Calculated properties

Within HISS, the (11-20) facet of SrFeO6I (space group P312) (d_slab = 10.4 Å) (remark: not the ground state) is found to have a net magnetic moment μ of 0.44 Bohr magnetons per atom. The (101) facet of BaY4In5 (space group P4/mmm) (d_slab = 11.1 Å) was studied in r2SCAN meta-GGA, where its surface energy σ equals 1.05 J/m2. NbSeI3 (space group C2/c) was studied in HISS, where its theoretical largest spacing between adjacent energy levels near the Fermi level equals 1.927 eV and its theoretical energy gap between occupied and unoccupied states equals 1.927 eV. Within r2SCAN meta-GGA, Zr2Co3Si4 (space group Cmce) is found to have a density of states within about 0.4 eV of the Fermi energy of 0.510 states/eV per atom. Within HSE06 hybrid DFT, Al3In5O12 (space group Imm2) (remark: doubtful: the cell and its end members may not have kept one structure) is found to have an alloy formation enthalpy from the P63/mmc parent compounds Al2O3 and In2O3 of 148.0 meV per atom. Within r²SCAN+rVV10, the (001) surface of LaNiAu2 (space group Cmcm) (3.7 Å film) is found to have a surface energy σ of 1.56 J/m2. The (11-20) surface of Sc3Zr (space group P-6m2) (6.5 Å film) was studied in r²SCAN+SOC (remark: doubtful: it includes the strain energy of another functional's geometry), where its surface energy σ equals 1.38 J/m2. Within DFT (PBEsol), a neutral P vacancy in La6SnP2Se3 (space group P-1) (36-atom cell, from the pure elements) is found to have a formation energy of 3.94 eV. The (11-20) surface of HfZrBiSb (space group P-3m1) (10.3 Å film) was studied in r2SCAN meta-GGA, where its surface energy σ equals 1.15 J/m2. A neutral Hf-site vacancy (site 1 of 2) in Hf4InTe8 (space group R-3m) (simulation box of 26 atoms) was studied in MS1, where its density of states within about 0.4 eV of the Fermi energy equals 0.299 states/eV per atom. Within r2SCAN meta-GGA, a neutral Se interstitial in La2AsSe (space group P4/mmm) (32-atom cell, from the pure elements) is found to have a formation energy of 0.88 eV. La substituting for Sr (site 3 of 3) in Sr7Bi3O2 (space group I4/mmm) (1 in 14) was studied in r²SCAN+SOC, where its density of states within about 0.4 eV of the Fermi energy equals 0.472 states/eV per atom. Fe6SiGe (space group P4/mmm) was studied in TM, where its net magnetic moment μ equals 1.27 Bohr magnetons per atom. Mg2TiSiN4 (space group Pmn21) was studied in AM05, where its CBM effective mass equals 1.27 m0. The (010) facet of MgCdSeTe (space group Cc) (d_slab = 17.6 Å) was studied in r2SCAN meta-GGA, where its valence band maximum below the vacuum level equals 6.01 eV. Within DFT (PBEsol), the (110) facet of WPt3Ni (space group C2/c) (d_slab = 8.4 Å) is found to have a density of states within about 0.2 eV of the Fermi energy of 1.001 states/eV per atom.